Calculated properties

| Formula | Symmetry | System | Theory | Remark | Result | experimental value |
|---|---|---|---|---|---|---|
| NaY₃Se₄ | Pm-3m | - | r²SCAN, with independent particles | - | film extinction coefficient at 248 nm 1.46; thin-film refractive index (n) at λ = 248 nm 2.63 | - |
| MgBe₂N₂ | P-3m1 | - | a fit to the RPA's screening (on r²SCAN's bands) | - | inverse screening length 1.46 Å⁻¹ | - |
| Bi₂GaAsTe₆ | R-3 | - | r²SCAN+rVV10 | - | heat of formation -0.22 eV per atom | - |
| SrGa₂As₂O | P6₃mc | - | r²SCANh | - | total (electronic + ionic) dielectric constant 12.4 | - |
| RbYTe2 | P63/mmc | - | HSE | - | smallest vertical energy difference, up to 5 eV, between the electron band and the next band near the conduction band edge in HSE06 0.13 eV | - |
| SeO2 | P63/m | - | r²SCAN+rVV10 | - | crystal density 3.80 g/cm³; decomposition energy (negative if stable) 43 meV per atom; cohesive energy 3.51 eV per atom | SeO2 (selenolite, tetragonal, P42/mbc): density 4.161 g/cm³ (299 K, X-ray diffraction) |
| ScNb2O2N3 | Cmcm | - | r²SCAN with the gap of HSE06, with independent particles | - | film extinction coefficient at 248 nm 1.61; thin-film refractive index (n) at λ = 248 nm 2.69 | - |
| LuWB₄ | Pbam | - | HSE | - | calculated E_gap 0.43 eV | - |
| LuTaO₄ | I4₁/a | - | r²SCAN | - | heat of formation -3.51 eV per atom | - |
| Pd₃P₄S₂ | P2₁/c | - | HSE | - | calculated E_gap 1.65 eV | - |
| RhSi₄O₈N₂Br | P2₁/m | element: N | BSE on r²SCAN | - | BSE core-exciton binding energy of the first N K-edge peak 2.5 eV; nitrogen K-edge XANES linear dichroic signal 16.40 Mb | - |
| Be₂ZnAs₂ | P-4m2 | - | r²SCAN | - | bulk modulus 78 GPa | - |
| FeVO₄-IV | - | - | derived from displacements and Berry phases for the dielectric response (r²SCAN+U) | - | ω_min of the polar optical modes 180 cm^-1 | - |
| CaNiIn₂ | Cmcm | - | r²SCAN, for the best-conducting or the mean polarisation | above a zero of ε1 at 1.98 eV that is too damped to count | lowest plasmon energy ħω_p (highest-conductivity or averaged polarization) 11.94 eV | - |
| RaPbO₃ | I4/mcm | - | r²SCAN | - | magnetization M 0.00 Bohr magnetons per atom | - |
| Ti₂AlO | P6₃/mmc | - | r²SCAN | - | bulk modulus 168 GPa | - |
| La₂SbO | P4/nmm | - | r²SCAN+rVV10 | - | heat of formation -2.37 eV per atom | - |
| InGa₃N₄ | P6₃mc | (10-10) surface plane | r²SCAN | - | ionisation energy 5.40 eV | - |
| Hf3B2C2 | R-3m | - | r²SCAN | - | bulk modulus 245 GPa | - |
| CuBS2 | I-42d | carriers: holes | full matrix elements in PBEsol, on HSE06's bands | - | hole mobility μ_h (full matrix elements) 350 cm²/(V s) | - |
| MgF2 | Pnma | - | r²SCAN+U | - | modulus of rigidity 30 GPa; tensile modulus 71.5 GPa | MgF2 (P42/mnm): shear modulus 54.5 GPa (polycrystal), Young's modulus 138 GPa (298 K) |
| Li₃AgTa₂Nb₂O₁₂ | Pn-3 | (110) surface plane | r²SCAN | - | surface energy 1.18 J m⁻² | - |
| cristobalite-type BPO₄ | - | temperature: 300 | Boltzmann equation in PET-MAD, on a structure that the potential relaxed and DFT didn't | - | MLIP-BTE fraction of phonon thermal conductivity arising from intermode tunneling at 300 K 0.49 %; fractional four-phonon scattering rate Γ_4/Γ_tot of heat-carrying phonons at 300 K from the Boltzmann transport equation (BTE) using an ML interatomic potential 9.0 %; mean free path above which phonons carry half of the heat at 300 K (Boltzmann transport, machine-learned potential) 41.9 nm; lattice thermal conductivity along the a axis at 300 K from the Boltzmann transport equation with a machine learning interatomic potential 47.71 W/(m·K); lattice thermal conductivity κ_b at 300 K from BTE calculations with an ML potential 47.71 W/(m·K); lattice thermal conductivity along [001] at 300 K obtained by solving the BTE with MLIP force constants 40.64 W/(m·K) | - |
| TaNb₂N₄ | P4/mmm | - | r²SCAN | - | volume 11.2 Å³/atom | - |